First-principles data

monoclinic NbCuS3 (space group P2_1/m, no. 11) was studied in r²SCAN+D3(BJ), where its density of states within about 0.2 eV of the Fermi energy equals 0.134 states/eV per atom.